Computed values

Compound; System; Method; Remark; Result
am-SiO2 with a surface OH concentration of 4.1 per nm²; "Si atom (in C2H8NSi; bonded to 2 H and N, and to O of the surface) of the adsorbed product of the step O-SiH(NMe2)2* → O-SiH2(NMe2)* + MeN=CH2 (earlier: SiH(NMe2)3 binds at O-H and loses NMe2 as HNMe2), 0.69 nm⁻² coverage"; HSE06 ΔSCF on r²SCAN+rVV10 geometries; "its lab check passed, but had no case like this; one small patch, and a learned potential made the glass; the surface is metastable, as it has a lower form; the product may have lower forms"; "EB(Si 2p3/2) (adsorbate-free surface E_vac = 0, calibrated to one experimental line) 107.66 eV; Si 2p3/2 BE shift from the substrate signal -1.25 eV"
p(2×2) asymmetric-dimer reconstruction of clean Si(100); "surface Si atom (bonded to 3 Si, and to F of the adsorbate; 0.3 Å below the adsorbate-free surface's top heavy atom; one of 2 alike) beside reacted XeF2 (split into Xe (with no bond to the surface) and 2 × F (on Si)), 0.85 nm⁻² coverage"; r²SCAN ΔSCF on r²SCAN+rVV10 geometries; "its lab check passed, but had no case like this; other products may be lower"; "EB(Si 2p3/2) (adsorbate-free surface E_vac = 0, calibrated to one experimental line) 105.27 eV; Si 2p3/2 BE shift from the substrate signal 1.02 eV; initial-state contribution to the substrate-referenced silicon 2p3/2 binding-energy shift 0.60 eV; relaxation contribution to the Si 2p3/2 chemical shift with respect to the substrate peak 0.42 eV"
clean CoSi2(111) surface with Si–Co–Si trilayer termination; "surface Si atom (bonded to 3 Co and 3 Si, and to Al of the adsorbate; level with the adsorbate-free surface's top heavy atom) beside intact adsorbed AlEt3, 0.91 nm⁻² coverage"; r²SCAN ΔSCF on r²SCAN+rVV10 geometries; "its lab check passed, but had no case like this; at best metastable, as a reacted form is lower"; "EB(Si 2p3/2) (EF = 0, calibrated to one experimental line) 98.74 eV; Si 2p3/2 BE shift from the substrate signal -0.65 eV; initial-state contribution to the substrate-referenced silicon 2p3/2 binding-energy shift -0.44 eV; relaxation contribution to the Si 2p3/2 chemical shift with respect to the substrate peak -0.21 eV"
clean NiSi(010) surface (indexed in Pnma with b as the shortest axis); "surface Si atom (bonded to 4 Ni and Si, and to C of the adsorbate; 0.2 Å above the adsorbate-free surface's top heavy atom) beside reacted AlMe2(OiPr) (split into C4H10AlO (on Ni and Si) and CH3 (on Si)), 0.44 nm⁻² coverage"; r²SCAN ΔSCF on r²SCAN+rVV10 geometries; "its lab check passed, but had no case like this; the thin slab distorts; the surface is metastable, as it has a lower form; other products may be lower"; "EB(Si 2p3/2) (EF = 0, calibrated to one experimental line) 99.32 eV; Si 2p3/2 BE shift from the substrate signal -0.25 eV; initial-state contribution to the substrate-referenced silicon 2p3/2 binding-energy shift -0.36 eV; relaxation contribution to the Si 2p3/2 chemical shift with respect to the substrate peak 0.11 eV"